Computed values

TiMnCoPt in F-43m, Nb substituting for Ti, 1 in 8 / PBEsol / DOS near EF (about ±0.4 eV) 0.909 states/eV per atom / DOS spin polarization near EF -13.56 % / cell spin magnetic moment 42.68 Bohr magnetons / largest local spin magnetic moment μ_spin 3.531 Bohr magnetons
triclinic In2SiS3 in P-1 / rVV10 (remark: without LO-TO splitting) / maximum zone-center phonon frequency (no LO-TO splitting) 531 cm^-1
trigonal Ce2N2Se(10-11) in P-3m1, 6.1 Å thick film / r2SCAN / surface energy σ 1.3 J m-2
tetragonal SnCu2LaSb(110) in P4/nmm, 4.4 Å thick film / PBEsol (remark: doubtful) / DOS near EF (about ±0.2 eV) 0.489 states/eV per atom
rhombohedral CdAt2 in R-3m, two-dimensional (2D) nanosheet, 4 monolayers / MGGAC / ionisation energy 6.4 eV
tetragonal Pd8Sc2Te in P4/mmm, Ta substitutional on Sc (TaSc), 1 in every 6 substituted / r²SCAN+SOC (remark: doubtful: it includes the strain energy of another functional's geometry) / substitution energy E_sub 1.6 eV
trigonal Nb4Pb2SrBa2O15 in P3m1 / r²SCANh (remark: doubtful: it includes the strain energy of another functional's geometry) / formation energy referenced to the P3m1 phases of Ba3Pb2Nb4O15 and Sr3Pb2Nb4O15 -1.570 meV/atom
tetragonal ordered Ag2Te0.5S2.5 in I4/m / LAK / theoretical band-gap energy 0.0 eV